revPBE run on (100) orthorhombic TiNiSi₂ surface [Pmn2₁, No. 31], film thickness 7.6 Å finished: work function = 4.2 eV
vdW-DF-cx run on (110) zinc blende GaBi surface, film thickness 6.7 Å finished: work function = 4.1 eV